r²SCAN-L run on SnZrHfTe6 (P3m1, #156) finished: density of states within about 0.2 eV of the Fermi level = 0.218 states/eV per atom
DFT (LDA) run on Pt2SnSSe5 (P3m1, #156), biaxially strained by +3% in the (0001) plane, cell otherwise fixed finished: density of states within about 0.2 eV of the Fermi level = 0.148 states/eV per atom
SCAN run on Pt5Mo (P-62m, #189) finished: density of states within about 0.2 eV of the Fermi level = 1.146 states/eV per atom
DFT-PBEsol run on AlV2O6 (C2/m, #12), in the unit cell of V2InO6 finished: density of states within about 0.2 eV of the Fermi level = 0.365 states/eV per atom, spin polarisation near the Fermi level = 96.59 %, largest spin moment on one atom = 0.509 μB
DFT-PBEsol run on BiTiHf2 (Cmcm, #63) finished: density of states within about 0.2 eV of the Fermi level = 1.078 states/eV per atom
hybrid DFT (HSE06) run on MnTe (P4/nmm, #129), in the unit cell of CoTe finished: density of states within about 0.2 eV of the Fermi level = 0.440 states/eV per atom, spin polarisation near the Fermi level = -27.07 %, largest spin moment on one atom = 4.014 μB; vs experimental value: unstrained MnTe (NiAs type, P63/mmc): ordered moment 5 μB (for Mn)
hybrid DFT (HSE06) run on Ta (Im-3m) finished: density of states within about 0.2 eV of the Fermi level = 1.058 states/eV per atom, mean Fermi velocity = 7.142 10⁵ m/s
WC run on HfCrIr6 (P4/mmm) finished: density of states within about 0.2 eV of the Fermi level = 0.624 states/eV per atom, spin polarisation near the Fermi level = 25.80 %, largest spin moment on one atom = 0.966 μB
DFT (r2SCAN) run on MoB (I41/amd), at 10 GPa finished: density of states within about 0.2 eV of the Fermi level = 0.298 states/eV per atom
DFT-PBEsol run on Ag3Pt2Sc2Hf (Amm2, #38), pressure: 10 GPa finished: density of states within about 0.2 eV of the Fermi level = 0.550 states/eV per atom
LDA+SOC run on NiRuBi2O6 (P4/mmm, #123) finished: density of states within about 0.2 eV of the Fermi level = 0.735 states/eV per atom, largest spin moment on one atom = 0.710 μB, largest orbital moment on one atom, in size = 0.121 μB
DFT (r2SCAN) run on AuNb4 (Fmmm, #69), under uniaxial strain of -1.2% in the [001] direction finished: density of states within about 0.2 eV of the Fermi level = 0.896 states/eV per atom, energy relative to the unstrained cell = 1.024 meV/atom, uniaxial stress, positive in tension = -1.610 GPa
DFT-PBEsol run on Ga2CoMn3V2 (R3m, #160) finished: density of states within about 0.2 eV of the Fermi level = 0.501 states/eV per atom, spin polarisation near the Fermi level = -73.94 %, largest spin moment on one atom = 1.209 μB
WC run on Sn3HgTeSe3 (Amm2, #38) finished: density of states within about 0.2 eV of the Fermi level = 0.277 states/eV per atom
DFT (r2SCAN) run on IrSi (P21/c, #14), biaxially strained by +2.4% in the (001) plane, cell otherwise fixed finished: density of states within about 0.2 eV of the Fermi level = 0.096 states/eV per atom, energy relative to the unstrained cell = 26.92 meV/atom, mean in-plane stress, positive in tension = 12.13 GPa
DFT-PBEsol run on La4Mg3Ge (P4/mmm, #123), +0.5% (110) biaxial strain finished: density of states within about 0.2 eV of the Fermi level = 0.955 states/eV per atom, energy relative to the unstrained cell = 0.386 meV/atom, mean in-plane stress, positive in tension = 0.452 GPa
TASK run on Co2IrW2Si4 (P3m1, #156) finished: density of states within about 0.2 eV of the Fermi level = 0.586 states/eV per atom
WC run on CuNi5 (P-6m2, #187) finished: density of states within about 0.2 eV of the Fermi level = 1.683 states/eV per atom, spin polarisation near the Fermi level = -77.55 %, largest spin moment on one atom = 0.667 μB
TM run on C2Si3 (Imma, #74) (remark: doubtful) finished: density of states within about 0.2 eV of the Fermi level = 0.184 states/eV per atom
BEEF-vdW run on WRe2S6 (P-6m2) finished: density of states within about 0.2 eV of the Fermi level = 0.699 states/eV per atom
HSEsol run on PdIr3Ce2Si4 (P-4m2, #115) finished: density of states within about 0.2 eV of the Fermi level = 0.457 states/eV per atom, spin polarisation near the Fermi level = 1.12 %, largest spin moment on one atom = 0.937 μB
vdW-DF-cx run on AlGaInAs3 (I4mm, #107) finished: density of states within about 0.2 eV of the Fermi level = 0.335 states/eV per atom
DFT (LDA) run on NiO (Fm-3m), -0.8% biaxial strain in the (001) plane (remark: not the ground state) finished: density of states within about 0.2 eV of the Fermi level = 0.889 states/eV per atom, mean Fermi velocity = 4.262 10⁵ m/s, largest spin moment on one atom = 0.000 μB; vs experimental value: unstrained NiO (Fm-3m): ordered moment 1.77 μB (for Ni)
DFT (r2SCAN) run on Zn6CoMn (Fm-3m, #225) finished: density of states within about 0.2 eV of the Fermi level = 0.572 states/eV per atom, spin polarisation near the Fermi level = -45.88 %, largest spin moment on one atom = 3.208 μB
DFT (LDA) run on L10 NiFe (P4/mmm), +3.38% shear strain between [001] and [100] finished: density of states within about 0.2 eV of the Fermi level = 0.699 states/eV per atom, mean Fermi velocity = 4.171 10⁵ m/s, spin polarisation near the Fermi level = -11.95 %, largest spin moment on one atom = 2.419 μB, energy relative to the unstrained cell = 5.793 meV/atom, shear stress = 5.280 GPa; vs experimental value: unstrained Fe0.5Ni0.5 (alloy, Fm-3m): ordered moment 2.6 μB (for Fe, neutron diffraction and magnetometry)
DFT (LDA) run on Na2IrF6 (P-31m), +1% biaxial strain in the (0001) plane finished: density of states within about 0.2 eV of the Fermi level = 0.844 states/eV per atom, spin polarisation near the Fermi level = -93.99 %, largest spin moment on one atom = 0.661 μB
LDA (VWN) run on VGe2 (P6222, #180) finished: density of states within about 0.2 eV of the Fermi level = 0.639 states/eV per atom
DFT (LDA) run on Ga2Co2Se5 (P-3m1, #164) finished: density of states within about 0.2 eV of the Fermi level = 0.460 states/eV per atom, spin polarisation near the Fermi level = -16.88 %, largest spin moment on one atom = 0.236 μB
DFT (r2SCAN) run on Ti3VAu2 (Cm) finished: density of states within about 0.2 eV of the Fermi level = 0.920 states/eV per atom
DFT (r2SCAN) run on Ru2HgP (Cmcm, #63) finished: density of states within about 0.2 eV of the Fermi level = 0.734 states/eV per atom
DFT (r2SCAN) run on Al4N2AsSb (P-4m2) finished: density of states within about 0.2 eV of the Fermi level = 0.196 states/eV per atom
HISS run on SnFeH (Pmma) finished: density of states within about 0.2 eV of the Fermi level = 0.197 states/eV per atom, spin polarisation near the Fermi level = 2.32 %, largest spin moment on one atom = 2.144 μB